Simulation summary

When CaLaFeSbO6 (space group P1) is calculated with r2SCAN+U, the formation enthalpy is -2.6 eV atom⁻¹.

When BaGa2O3S (space group Imm2) is calculated with HSE06, the formation enthalpy is -2.1 eV atom⁻¹.

When La2BeO4 (space group Pnma) is calculated with r2SCAN, the formation enthalpy is -3.5 eV atom⁻¹.

When RuRh4 (space group R-3m) is calculated with r2SCAN, the formation enthalpy is 0.0 eV atom⁻¹.

We ran r2SCAN on Cu3AsSe2S2 (space group C2) and found that its formation enthalpy is -0.2 eV atom⁻¹.

We ran r2SCAN on RbGdSe2 (space group R-3m) and found that its formation enthalpy is -2.0 eV atom⁻¹.

When Hg4Se3S (space group Pmn2_1) is calculated with r2SCAN+rVV10, the formation enthalpy is -0.2 eV atom⁻¹.

When Rh3Te2 (space group Cmcm) is calculated with vdW-DF3-opt2, the formation enthalpy is -0.2 eV atom⁻¹.